Relaxed structures from a DFT study of Nb on Zr's site next to Si on Zr's site in ZrO2 (P21/c)

They can include metastable forms, forms that only their symmetry keeps from distorting, and reference structures, such as a clean host or a free molecule. Many lattices were held, and may come from another functional. Learned potentials proposed many of the starting structures, and made any amorphous part.

A supercell with the defect (1 Nb, 48 O, 1 Si and 22 Zr atoms, charge +1), relaxed in r2SCAN:
72
Lattice="-6.0151 5.2249 5.2704 -6.0151 -5.2249 5.2704 3.43 0 10.5114" pbc="T T T"
O -0.892 1.008 2.339
O -3.445 0.853 3.45
Nb -1.755 -0.199 3.745
Zr -4.643 -2.848 4.149
Zr -4.713 2.384 4.167
O -2.929 -1.644 4.444
O -1.376 1.104 5.125
O -0.606 -1.264 5.324
O -5.821 3.933 5.4
O -5.783 -1.306 5.497
O -3.894 -3.505 6.027
O -3.98 1.747 6.085
Zr -7.34 -2.518 6.432
Zr -2.178 -2.384 6.355
Zr -2.224 2.862 6.371
Zr 0.01 0.266 6.677
Zr -5.054 0.226 6.776
O -3.356 -0.881 7.085
O -6.65 1.225 7.788
O -1.517 1.359 7.751
O -1.005 -1.306 7.981
O -6.279 3.833 8.058
O -6.047 -1.865 8.382
O 0.882 1.041 8.5
O -4.433 -4.133 8.622
O -9.451 0.867 8.718
O -4.326 0.851 8.713
Zr 2.487 -0.207 8.948
Zr -2.567 -0.169 8.962
Zr -7.742 -0.297 9.091
Si -4.997 -2.761 9.349
Zr -5.537 2.364 9.421
O -3.727 -1.768 9.647
O -3.833 3.535 9.73
O -9.048 -1.711 9.774
O -7.107 1.32 10.405
O -1.952 1.285 10.383
O -1.527 -1.282 10.669
O -6.795 -1.155 10.786
O -4.986 -3.34 10.963
O 0.388 1.646 11.267
O -4.768 1.729 11.335
Zr -3.057 -2.394 11.65
Zr -3.059 2.841 11.628
Zr -11.165 0.218 12.021
Zr -5.985 0.243 12.078
Zr -0.82 0.193 12.063
O -4.252 4.408 12.284
O 0.815 -1.008 12.421
O -9.475 -0.887 12.432
O -4.288 -0.938 12.365
O -2.34 -3.881 12.994
O -2.365 1.336 13.03
O -7.563 1.369 13.053
O -7.117 -1.31 13.348
O -1.954 -1.348 13.31
O -1.947 3.886 13.285
O -5.207 0.905 13.971
Zr -8.66 -0.209 14.286
Zr -3.514 -0.245 14.304
Zr -6.393 -2.81 14.679
Zr -6.42 2.391 14.684
O -4.737 3.562 15.006
O -4.69 -1.715 15.057
O -2.791 -3.955 15.602
O -2.841 1.255 15.65
O -8.01 1.27 15.677
O -7.485 -1.269 15.942
O -5.63 1.667 16.563
Zr -3.939 2.804 16.91
Zr -6.776 0.186 17.34
O -4.989 -0.97 17.706

A supercell with the defect (1 Nb, 48 O, 1 Si and 22 Zr atoms, charge +1), relaxed in HSE06:
72
Lattice="-6.0151 5.2249 5.2704 -6.0151 -5.2249 5.2704 3.43 0 10.5114" pbc="T T T"
O -0.881 1.002 2.327
O -3.433 0.862 3.432
Nb -1.759 -0.201 3.741
Zr -4.64 -2.85 4.148
Zr -4.71 2.382 4.164
O -2.936 -1.629 4.454
O -1.373 1.086 5.111
O -0.616 -1.273 5.334
O -5.83 3.932 5.409
O -5.797 -1.305 5.506
O -3.887 -3.517 6.007
O -3.974 1.736 6.062
Zr -2.184 -2.382 6.35
Zr -2.238 2.867 6.374
Zr 0.009 0.262 6.677
Zr -5.05 0.232 6.771
O -3.367 -0.894 7.097
O -1.508 1.357 7.737
O -6.638 1.222 7.781
O -1.02 -1.305 7.987
O -6.297 3.83 8.07
O -6.056 -1.865 8.404
O 0.88 1.039 8.492
O -4.418 -4.114 8.605
O -9.445 0.878 8.701
O -4.309 0.878 8.686
Zr 2.479 -0.211 8.946
Zr -2.572 -0.167 8.956
Zr -7.748 -0.301 9.097
Si -4.993 -2.758 9.35
Zr -5.534 2.365 9.425
O -3.737 -1.75 9.664
O -3.843 3.555 9.75
O -9.059 -1.697 9.79
O -7.095 1.322 10.397
O -1.94 1.287 10.369
O -1.535 -1.28 10.675
O -6.822 -1.144 10.805
O -4.978 -3.354 10.954
O 0.394 1.635 11.249
O -4.755 1.71 11.315
Zr -3.056 -2.388 11.648
Zr -3.062 2.845 11.624
Zr -11.163 0.221 12.02
Zr -5.98 0.246 12.078
Zr -0.813 0.196 12.061
O -4.264 4.391 12.304
O -4.295 -0.952 12.381
O 0.811 -1.014 12.429
O -9.487 -0.898 12.45
O -2.331 -3.88 12.983
O -2.349 1.339 13.019
O -7.548 1.369 13.044
O -1.964 -1.348 13.315
O -1.959 3.887 13.291
O -7.131 -1.313 13.358
O -5.199 0.916 13.955
Zr -8.66 -0.21 14.287
Zr -3.521 -0.247 14.302
Zr -6.389 -2.814 14.675
Zr -6.415 2.391 14.684
O -4.743 3.569 15.02
O -4.698 -1.706 15.067
O -2.781 -3.956 15.593
O -2.83 1.256 15.638
O -7.999 1.275 15.667
O -7.495 -1.268 15.95
O -5.622 1.654 16.548
Zr -3.917 -2.522 16.937
Zr -3.945 2.808 16.909
Zr -6.771 0.188 17.342
O -4.994 -0.985 17.723

A supercell with the defect (1 Nb, 48 O, 1 Si and 22 Zr atoms, charge +1), relaxed in PBEsol:
72
Lattice="-6.0151 5.2249 5.2704 -6.0151 -5.2249 5.2704 3.43 0 10.5114" pbc="T T T"
O -0.888 1.012 2.335
O -3.439 0.857 3.446
Nb -1.751 -0.206 3.743
Zr -4.645 -2.856 4.149
Zr -4.714 2.376 4.162
O -2.932 -1.642 4.445
O -1.365 1.105 5.123
O -0.609 -1.267 5.324
O -5.823 3.934 5.398
O -5.787 -1.303 5.493
O -3.892 -3.506 6.023
O -3.971 1.743 6.071
Zr -7.339 -2.512 6.43
Zr -2.176 -2.378 6.354
Zr -2.223 2.871 6.37
Zr 0.005 0.266 6.682
Zr -5.053 0.236 6.772
O -3.364 -0.888 7.089
O -1.516 1.358 7.748
O -6.646 1.23 7.787
O -1.011 -1.311 7.98
O -6.281 3.833 8.059
O -6.066 -1.855 8.375
O 0.875 1.025 8.509
O -4.427 -4.135 8.618
O -9.45 0.868 8.713
O -4.315 0.864 8.699
Zr 2.488 -0.218 8.95
Zr -2.564 -0.174 8.959
Zr -7.744 -0.302 9.087
Si -5.013 -2.762 9.357
Zr -5.539 2.356 9.421
O -3.736 -1.754 9.66
O -3.839 3.538 9.737
O -9.051 -1.707 9.777
O -7.105 1.316 10.404
O -1.948 1.283 10.38
O -1.527 -1.28 10.667
O -6.792 -1.157 10.784
O -4.974 -3.349 10.981
O -4.763 1.721 11.327
O 0.389 1.65 11.268
Zr -3.058 2.847 11.627
Zr -3.049 -2.385 11.652
Zr -11.168 0.226 12.021
Zr -5.984 0.248 12.079
Zr -0.818 0.201 12.062
O -4.259 4.398 12.293
O 0.818 -1.003 12.421
O -9.48 -0.89 12.437
O -4.289 -0.941 12.374
O -2.34 -3.88 12.994
O -2.36 1.336 13.027
O -7.558 1.367 13.052
O -1.951 -1.35 13.308
O -7.12 -1.315 13.347
O -1.949 3.884 13.283
O -5.203 0.902 13.97
Zr -3.51 -0.256 14.305
Zr -8.659 -0.216 14.287
Zr -6.394 -2.819 14.678
Zr -6.422 2.382 14.683
O -4.739 3.557 15.009
O -4.691 -1.72 15.057
O -2.789 -3.957 15.601
O -2.837 1.255 15.648
O -8.006 1.27 15.678
O -7.489 -1.267 15.939
O -5.628 1.668 16.561
Zr -3.937 2.811 16.906
Zr -6.781 0.194 17.337
O -4.996 -0.968 17.704

A supercell with the defect (1 Nb, 48 O, 1 Si and 22 Zr atoms, charge +1), relaxed in RPBE:
72
Lattice="-6.0151 5.2249 5.2704 -6.0151 -5.2249 5.2704 3.43 0 10.5114" pbc="T T T"
O -0.897 1.019 2.346
O -3.452 0.846 3.467
Nb -1.75 -0.198 3.747
Zr -4.644 -2.852 4.149
Zr -4.714 2.38 4.171
O -2.922 -1.655 4.432
O -1.366 1.119 5.122
O -0.595 -1.261 5.322
O -5.81 3.936 5.396
O -5.773 -1.304 5.491
O -3.902 -3.494 6.045
O -3.986 1.758 6.106
Zr -7.336 -2.513 6.431
Zr -2.177 -2.381 6.357
Zr -2.215 2.866 6.37
Zr 0.011 0.266 6.681
Zr -5.06 0.225 6.78
O -3.35 -0.87 7.072
O -6.661 1.231 7.791
O -1.527 1.36 7.755
O -0.993 -1.309 7.979
O -6.262 3.834 8.052
O -6.048 -1.853 8.36
O 0.876 1.028 8.516
O -4.45 -4.155 8.645
O -4.341 0.829 8.736
O -9.455 0.858 8.733
Zr 2.492 -0.213 8.948
Zr -2.567 -0.173 8.965
Zr -7.734 -0.302 9.088
Si -5.018 -2.763 9.361
Zr -5.539 2.359 9.421
O -3.726 -1.774 9.64
O -3.824 3.516 9.711
O -9.038 -1.72 9.763
O -7.117 1.313 10.409
O -1.964 1.282 10.388
O -1.519 -1.281 10.665
O -6.762 -1.173 10.771
O -4.984 -3.333 10.992
O 0.379 1.658 11.282
O -4.779 1.746 11.355
Zr -3.057 2.843 11.63
Zr -3.054 -2.392 11.652
Zr -11.166 0.222 12.023
Zr -5.986 0.243 12.076
Zr -0.824 0.197 12.064
O -4.24 4.424 12.264
O 0.819 -1 12.408
O -9.465 -0.876 12.416
O -4.279 -0.926 12.352
O -2.348 -3.88 12.998
O -2.377 1.336 13.035
O -7.574 1.369 13.057
O -7.106 -1.312 13.341
O -1.942 -1.35 13.308
O -1.935 3.881 13.283
O -5.214 0.893 13.985
Zr -8.66 -0.212 14.289
Zr -3.511 -0.248 14.305
Zr -6.397 -2.815 14.679
Zr -6.422 2.387 14.684
O -4.685 -1.726 15.042
O -4.731 3.553 14.991
O -2.8 -3.957 15.604
O -8.017 1.266 15.683
O -2.85 1.254 15.656
O -7.475 -1.268 15.937
O -5.634 1.677 16.577
Zr -3.934 2.809 16.911
Zr -6.776 0.189 17.339
O -4.984 -0.957 17.689
